1. bare Ir(111) substrate, ordered monolayer of the carboxylic acid C12H25NO2 (R-COOH → RCOO* + ½ H2, R = 11-aminoundecyl), areal density 4.49 nm⁻², 2-molecule supercell: BEEF-vdW on rev-vdW-DF2 geometries (remark: not checked against measurements; a thicker slab probably binds a little more strongly) SAM formation energy per molecule vs the unfunctionalized surface and gas-phase precursor (negative if exothermic) -1.20 eV
2. 4H-SiC(0001) surface with 1 ML OH (one per outermost Si atom), ordered monolayer of the aminosilane C16H21NSi (O-H* + R-SiMe2(NMe2) → O-SiMe2R* + HNMe2, R = biphenyl-4-yl), areal density 2.04 nm⁻², 1-molecule supercell: BEEF-vdW on rev-vdW-DF2 geometries (remark: not checked against measurements; on the hexagonally stacked one of this polytype's two terraces; the reference surface relaxed to a lower form) SAM formation energy per molecule vs the unfunctionalized surface and gas-phase precursor (negative if exothermic) -0.43 eV
3. uncovered (110) surface of TiO₂ with the rutile structure, ordered monolayer of the sulfonic acid C10H5F17O3S (R-SO3H → RSO3* + H*, R = 1H,1H,2H,2H-perfluorodecyl, H* on a surface anion), areal density 2.09 nm⁻², 2-molecule supercell: rev-vdW-DF2 (remark: not checked against measurements; sensitive to the slab's thickness) SAM formation energy per molecule vs the unfunctionalized surface and gas-phase precursor (negative if exothermic) -2.86 eV, area-normalized reaction energy with respect to the uncoated substrate and the vapor (negative values favorable) -6.0 eV/nm²
4. clean wurtzite ZnO(101̄0), ordered monolayer of the carboxylic acid C12H24O3 (R-COOH → RCOO* + H*, R = 11-hydroxyundecyl, H* on a surface anion), areal density 4.47 nm⁻², 3-molecule supercell: optB88-vdW on rev-vdW-DF2 geometries (remark: not checked against measurements) SAM formation energy per molecule vs the unfunctionalized surface and gas-phase precursor (negative if exothermic) -3.41 eV
5. bare Rh(111) substrate, ordered monolayer of the carboxylic acid C11H5F17O2 (R-COOH → RCOO* + ½ H2, R = 1H,1H,2H,2H-perfluorodecyl), areal density 3.22 nm⁻², 2-molecule supercell: BEEF-vdW on rev-vdW-DF2 geometries (remark: not checked against measurements) SAM formation energy per molecule vs the unfunctionalized surface and gas-phase precursor (negative if exothermic) -1.39 eV, surface work function prior to functionalisation 5.36 eV
6. bare β-Mo₂N(001), ordered monolayer of the carboxylic acid C19H38O2 (R-COOH → RCOO* + ½ H2, R = octadecyl), areal density 3.69 nm⁻², 2-molecule supercell: BEEF-vdW on rev-vdW-DF2 geometries (remark: not checked against measurements; r2SCAN+rVV10's magnetism here may be an artefact; the uncoated surface has a lower, rebuilt form) SAM formation energy per molecule vs the unfunctionalized surface and gas-phase precursor (negative if exothermic) -3.32 eV
7. unfunctionalized GaN(101̄0), ordered monolayer of the sulfonic acid C12H26O3S (R-SO3H → RSO3* + H*, R = dodecyl, H* on a surface anion), areal density 3.04 nm⁻², 1-molecule supercell: BEEF-vdW on rev-vdW-DF2 geometries (remark: not checked against measurements) SAM formation energy per molecule vs the unfunctionalized surface and gas-phase precursor (negative if exothermic) -4.37 eV
8. bare Pd(111) substrate, ordered monolayer of the phosphonic acid C8H19O3P (R-PO(OH)2 → RPO3H* + ½ H2, R = octyl), areal density 4.36 nm⁻², 2-molecule supercell: rev-vdW-DF2 (remark: not checked against measurements; r2SCAN+rVV10's magnetism here may be an artefact) SAM formation energy per molecule vs the unfunctionalized surface and gas-phase precursor (negative if exothermic) -1.55 eV, area-normalized reaction energy with respect to the uncoated substrate and the vapor (negative values favorable) -6.7 eV/nm², surface work function prior to functionalisation 5.56 eV
9. bare Ag(111), ordered monolayer of the thiol C7H8S (R-SH → RS* + ½ H2, R = benzyl), 3.97 molecules per nm², 2 per cell: optB88-vdW on rev-vdW-DF2 geometries (remark: not checked against measurements; without the metal adatoms that real thiolates bind) SAM formation energy per molecule vs the unfunctionalized surface and gas-phase precursor (negative if exothermic) -1.25 eV
10. unfunctionalized RuAl(110), ordered monolayer of C6H6O (R-OH → RO* + ½ H2, R = phenyl), areal density 3.99 nm⁻², 2-molecule supercell: optB88-vdW on rev-vdW-DF2 geometries (remark: not checked against measurements; r2SCAN+rVV10's magnetism here may be an artefact) SAM formation energy per molecule vs the unfunctionalized surface and gas-phase precursor (negative if exothermic) -1.43 eV
11. bare Al(111) substrate, ordered monolayer of the phosphonic acid C10H6F17O3P (R-PO(OH)2 → RPO3* + H2, R = 1H,1H,2H,2H-perfluorodecyl), areal density 2.9 nm⁻², 1-molecule supercell: rev-vdW-DF2 (remark: not checked against measurements; a thicker slab binds a little more weakly) SAM formation energy per molecule vs the unfunctionalized surface and gas-phase precursor (negative if exothermic) -3.93 eV, area-normalized reaction energy with respect to the uncoated substrate and the vapor (negative values favorable) -11.4 eV/nm²
12. bare TiC(100), ordered monolayer of the carboxylic acid C7H6O2 (R-COOH → RCOO* + ½ H2, R = phenyl), 4.29 molecules per nm², 2 per cell: r2SCAN+rVV10 on rev-vdW-DF2 geometries (remark: not checked against measurements) SAM formation energy per molecule vs the unfunctionalized surface and gas-phase precursor (negative if exothermic) -1.44 eV, surface work function prior to functionalisation 4.55 eV
13. ZrO₂(001) (monoclinic, clean surface), ordered monolayer of the sulfonic acid C6H6O3S (R-SO3H → RSO3* + H*, R = phenyl, H* on a surface anion), areal density 2.48 nm⁻², 2-molecule supercell: BEEF-vdW on rev-vdW-DF2 geometries (remark: not checked against measurements; the surface may rebuild to a lower form; includes a rearrangement of the surface) SAM formation energy per molecule vs the unfunctionalized surface and gas-phase precursor (negative if exothermic) -2.35 eV
14. bare Cu(100) substrate, ordered monolayer of the sulfonic acid C4H10O3S (R-SO3H → RSO3* + ½ H2, R = butyl), areal density 5.26 nm⁻², 2-molecule supercell: optB88-vdW on rev-vdW-DF2 geometries (remark: not checked against measurements) SAM formation energy per molecule vs the unfunctionalized surface and gas-phase precursor (negative if exothermic) -1.77 eV
15. bare Pt(111), ordered monolayer of the thiol C11H25NS (R-SH → RS* + ½ H2, R = 11-aminoundecyl), 5 molecules per nm², 1 per cell: optB88-vdW on rev-vdW-DF2 geometries (remark: not checked against measurements) SAM formation energy per molecule vs the unfunctionalized surface and gas-phase precursor (negative if exothermic) -2.69 eV
16. WO₃(001) (monoclinic, clean surface), ordered monolayer of the carboxylic acid C12H25NO2 (R-COOH → RCOO* + H*, R = 11-aminoundecyl, H* on a surface anion), areal density 1.84 nm⁻², 1-molecule supercell: rev-vdW-DF2 (remark: not checked against measurements; protons moved, so the layer isn't quite the equation's product) SAM formation energy per molecule vs the unfunctionalized surface and gas-phase precursor (negative if exothermic) -2.12 eV, area-normalized reaction energy with respect to the uncoated substrate and the vapor (negative values favorable) -3.9 eV/nm²
17. unfunctionalized NiAl(110), ordered monolayer of the thiol C2H6S (R-SH → RS* + ½ H2, R = ethyl), areal density 3.46 nm⁻², 2-molecule supercell: optB88-vdW on rev-vdW-DF2 geometries (remark: not checked against measurements) SAM formation energy per molecule vs the unfunctionalized surface and gas-phase precursor (negative if exothermic) -1.27 eV
18. bare CoSi2(111), ending in a Si-Co-Si trilayer, ordered monolayer of the carboxylic acid C19H38O2 (R-COOH → RCOO* + ½ H2, R = octadecyl), areal density 5.47 nm⁻², 2-molecule supercell: BEEF-vdW on rev-vdW-DF2 geometries (remark: not checked against measurements) SAM formation energy per molecule vs the unfunctionalized surface and gas-phase precursor (negative if exothermic) 0.25 eV, surface work function prior to functionalisation 5.36 eV
19. H-saturated diamond(111) with a single H bonded to each surface C atom, ordered monolayer of the alkyne C10H18 (C-H* + R-C≡CH → C-CH=CHR*, R = octyl), areal density 5.21 nm⁻², 2-molecule supercell: r2SCAN+rVV10 on rev-vdW-DF2 geometries (remark: not checked against measurements) SAM formation energy per molecule vs the unfunctionalized surface and gas-phase precursor (negative if exothermic) -1.91 eV
20. unfunctionalized ZrN(100), ordered monolayer of the carboxylic acid C19H38O2 (R-COOH → RCOO* + ½ H2, R = octadecyl), areal density 4.77 nm⁻², 1-molecule supercell: optB88-vdW on rev-vdW-DF2 geometries (remark: not checked against measurements) SAM formation energy per molecule vs the unfunctionalized surface and gas-phase precursor (negative if exothermic) -5.13 eV
21. uncovered (110) surface of SnO₂ with the rutile structure, ordered monolayer of the carboxylic acid C12H22O2 (R-COOH → RCOO* + H*, R = undec-10-enyl, H* on a surface anion), areal density 2.33 nm⁻², 1-molecule supercell: rev-vdW-DF2 (remark: not checked against measurements; sensitive to the slab's thickness) SAM formation energy per molecule vs the unfunctionalized surface and gas-phase precursor (negative if exothermic) -3.26 eV, area-normalized reaction energy with respect to the uncoated substrate and the vapor (negative values favorable) -7.6 eV/nm²
22. bare Co(0001) substrate, ordered monolayer of the carboxylic acid C13H10O2 (R-COOH → RCOO* + ½ H2, R = biphenyl-4-yl), areal density 4.76 nm⁻², 2-molecule supercell: optB88-vdW on rev-vdW-DF2 geometries (remark: not checked against measurements) SAM formation energy per molecule vs the unfunctionalized surface and gas-phase precursor (negative if exothermic) -2.10 eV
23. bare Ni(111) substrate, ordered monolayer of the phosphonic acid C2H7O3P (R-PO(OH)2 → RPO3H* + ½ H2, R = ethyl), areal density 3.21 nm⁻², 1-molecule supercell: BEEF-vdW on rev-vdW-DF2 geometries (remark: not checked against measurements) SAM formation energy per molecule vs the unfunctionalized surface and gas-phase precursor (negative if exothermic) -1.13 eV, surface work function prior to functionalisation 5.28 eV
24. unfunctionalized AlN(101̄0), ordered monolayer of the alcohol C10H5F17O (R-OH → RO* + H*, R = 1H,1H,2H,2H-perfluorodecyl, H* on a surface anion), areal density 2.59 nm⁻², 2-molecule supercell: BEEF-vdW on rev-vdW-DF2 geometries (remark: not checked against measurements) SAM formation energy per molecule vs the unfunctionalized surface and gas-phase precursor (negative if exothermic) -3.85 eV